formula & symmetry & system & theory & work function [eV] \\
\hline
BaPt$_3$Au$_2$(10-10) slab & P6/mmm & top layer Au, then 2 Pt & DFT-r2SCAN & 5.39 \\
HfNiCuSi$_2$(103) slab & I-4m2 & top layer Ni, then Si & DFT-r2SCAN & 4.46 \\